First-principles data

compound; space group; system; method; remark; result
La₃Ni₄Si₄; Immm; crystal structure from r²SCAN, cell edges a, b, c in order of increasing length; r2SCAN + spin-orbit coupling; -; G/A (ballistic) across (111) 0.504 ×10¹⁵ S/m²
Mo; Im3̄m; complex of two aluminum atoms replacing two molybdenum atoms, 108-site supercell, pair separation 3.15 Å, lattice-site separation 3.15 Å, 4 common host neighbors; RPBE on rescaled r2SCAN geometries; the same calculation in r2SCAN missed its lab check on indium's pairs in Cu and Ag; binding energy Eb (positive values indicate an attractive interaction) -0.204 eV
Ti adatom on Cu(111); -; unreacted on the surface; r2SCAN+rVV10; this method missed its lab check; −E_ads, relative to the free atom (positive for stable adsorption) 3.40 eV
cubic ZnSe; -; Sn incorporated on the Zn sublattice, defect charge +2, carrier-phonon scattering not included; PBEsol (partly with r2SCAN force constants) + T-matrix and Boltzmann transport; "the same calculation in r2SCAN missed its lab check on dopants that give free carriers; the defect's scattering is probably a little low; the change in the bonds probably reaches beyond the atoms calculated"; "critical defect concentration for a 10% drop in κL at 300 K 4.5e+19 cm⁻³; critical defect concentration for a 50% drop in κL at 300 K 6.5e+20 cm⁻³"
InGaZnO₄ (amorphous); -; "In atom (bonded to 5 O and 1 H; to 6 O without the defect; 2.07 Å from the defect) at an O vacancy holding two H (charge +2; as one H on metal and a hydroxyl; the missing O was bonded to 2 In, 1 Ga and 1 Zn; nearest metals Ga at 2.0 Å, In at 2.2 Å, Zn at 2.5 Å, In at 2.5 Å and Zn at 3.2 Å)"; HSE06 on r2SCAN geometries; "such values missed their lab check, which had only other elements; a learned potential made the glass"; ¹¹⁵In quadrupole coupling C_Q (eQV_zz/h) 161 MHz
clean (100) surface of CoO; -; ligand transfer O* + SF4 → O-SF3* + F*, which hands F to a top Co atom (originally bonded to 5 O), 1.42 nm² surface cell; RPBE//r2SCAN+rVV10; "not checked against measurements; a higher saddle may lie on the way"; "ETS relative to the separated reactants 0.20 eV; reverse barrier 0.52 eV"
the gas-phase dissociative ionization e⁻ + CF3 → CF2 + F⁺ + 2 e⁻; -; -; PBE0-D3(BJ)//ωB97X-D3(BJ); not checked against measurements; thermodynamic energy threshold E_thr at 0 K 21.29 eV
reaction SiCl* → Cl* + Si* on Ru/Si-terminated CsCl-type RuSi(110); -; -; rev-vdW-DF2; -; "length of the breaking Si-Cl bond in the transition state 2.49 Å; ν_imag of the transition state (magnitude, slab frozen) 91 cm^-1; Bader charge on the adsorbate in the transition state (net) 0.04 e; ZPE difference between transition state and initial state -0.03 eV"